With r²SCAN, we obtain for Ti diffusion along the coincidence interface of Ir(111) with Ti-terminated TiN(111) (matched at 16:13 surface cells, rotated by 13.9°, TiN strained by 0.8% and 0.8%) (remark: this method missed its lab check; an idealized interface; metastable, as the host can rebuild around the defect) an energy of the pair of substitutional Ti and a vacancy on Ir sites above the most stable state of Ti there of 1.19 eV.